| Formula | System | Method | Remark | Lower limit of log10 r_uptake(Ru(0001)) − log10 r_uptake(HfO2) at 150 °C | Upper estimate of log10 of the uptake rate on Ru(0001) relative to HfO2 at 150 °C |
|---|---|---|---|---|---|
| pristine Ru(0001) compared to a-HfO2 with a surface OH density of 6.7 per nm² | initial uptake of tetrakis(dimethylamido)hafnium after the inhibitor trimethoxy(propyl)silane (100 Pa; a layer with a one-molecule gap in each cell wherever it stays), precursor at 10 Pa | transition-state theory on optB88-vdW//r2SCAN+rVV10 (no better than guessing on published processes) | r2SCAN+rVV10 missed its lab check on sticking probabilities; first steps on ideal surfaces, not a film's selectivity; one patch of a glass that a learned potential made; the limits are for a further step that takes 1 s or no time; this approach missed its lab check on selectivity; uptake on Ru(0001) may be too high | 2.5 | 7.7 |